{"compound": "reaction Ru(CH2CHCHCH2)(PhEt)* → Ru(CH2CHCHCH2)* + PhEt* on Ru(0001) precovered with 0.6 PhEt per nm²", "system": "1.59 nm² cell, PhEt: ethylbenzene", "method": "r2SCAN+rVV10//rev-vdW-DF2", "remark": "the same calculation in rev-vdW-DF2 missed its lab check on clean surfaces' barriers", "activation barrier from the adsorbed reactant [eV]": 0.23, "energy of the transition state relative to the gas-phase reactant [eV]": -3.04}
{"compound": "loss of one F atom from adsorbed Mo(PF)F to the Mo(110) surface, leaving Mo(PF)* and F*", "method": "r2SCAN+rVV10//rev-vdW-DF2", "remark": "the same calculation in rev-vdW-DF2 missed its lab check", "activation barrier from the adsorbed reactant [eV]": 0.60}